1. TiWO4 (Cmcm), (010) surface: r2SCAN+rVV10 vacuum work function 5.21 eV
2. hafnium cadmium carbide (Hf2CdC) (P63/mmc), spin-orbit: if heavy: the Boltzmann equation for a metal (r2SCAN, scaled by Ziman's formula, with PBEsol's spin-orbit correction) electrical resistivity due to phonon scattering at 77 K in the Ziman approximation, using r2SCAN with any correction for spin-orbit interaction 3.20 uOhm cm
3. Lu2CrTh3O12 (Cmmm), temperature: 300: r2SCAN meta-GGA lattice contribution to the c-axis thermal conductivity at room temperature from Boltzmann transport theory at the r2SCAN level 2.25 W/mK
4. Sc3P2Te (P63/mmc), spin-orbit: if heavy: the Boltzmann equation for a metal (on r2SCAN's electron-phonon coupling, with PBEsol's spin-orbit correction) intrinsic (phonon-limited) resistivity ρ at room temperature 18.65 uOhm cm, ρph(300 K) along the best-conducting direction (r2SCAN, SOC-corrected where applicable) 12.57 uOhm cm, ρ_max/ρ_min over directions (r2SCAN, SOC-corrected where applicable) 46.96, electronic mean free path ℓ at room temperature from r²SCAN, with any spin–orbit coupling correction included 14.8 nm, r2SCAN Drude scattering time τ of electrons at room temperature, including any SOC correction 28.3 fs, r2SCAN square-wire resistivity ρ (w = 8 nm, T = 300 K, any SOC correction included) 26.5 uOhm cm
5. SrAlGeO3(BO3) (P-3): r2SCAN meta-GGA shear modulus 62 GPa, Young's modulus E 160 GPa
6. PtTe3 (Ia-3d): r2SCAN+rVV10 mean atomic volume 25.7 Å3/atom
7. niobium indium nitride (Nb2In2N) (P63/mmc): r2SCAN meta-GGA K0 127 GPa
8. zirconium cobalt antimonide (Zr5CoSb3) (P63/mcm), (11-20) surface, non-spin-polarized: DFT (PBEsol) vacuum work function 4.05 eV
9. orthorhombic-I ZrO2 (Pbca): Boltzmann equation in r2SCAN wave-like tunneling fraction of the lattice thermal conductivity at room temperature from the Boltzmann transport equation with r2SCAN 6.04 %, anisotropy factor κ_lat(max)/κ_lat(min) at room temperature from the BTE with the r2SCAN meta-GGA 1.25, lowest principal lattice thermal conductivity at room temperature from the phonon Boltzmann equation with r2SCAN force constants 9.40 W/mK, mean phonon Γ/ω (r2SCAN, 300 K) 1.7 %, isotropic average of the lattice thermal conductivity at room temperature at the r2SCAN level 10.87 W/mK [experimental value: ZrO2 (phase not stated): thermal conductivity 2.1 W/(m K) (ceramic, 298 K)]
10. barium hafnium sulfide (BaHfS3) (Pnma), (010) surface: r2SCAN+rVV10 (remark: may be polar) surface energy σ 0.78 J/m²
11. ZnSiS3 (C2221): r2SCAN+rVV10 calculated Eg 3.46 eV
12. WSeS (P-6m2): r2SCAN+D4 net magnetic moment μ 0.00 μB per atom
13. (NF3)(CF4) (Pc): HSE06 hybrid DFT calculated direct band gap 9.26 eV
14. cesium lanthanum copper telluride (CsLaCuTe3) (Cmcm), (011) surface: r2SCAN+rVV10 surface energy σ 0.36 J/m²
15. LaY3NiTe4 (R3m): r2SCAN meta-GGA formation enthalpy -1.33 eV/atom
16. lanthanum magnesium oxide (La2MgO4) (P42/ncm): r2SCAN meta-GGA high-frequency dielectric constant 4.45, lowest optical phonon frequency at Γ 76 cm^-1, ω_max(Γ) with LO–TO splitting 697 cm^-1, average polar-mode frequency ⟨ω⟩ 190 cm^-1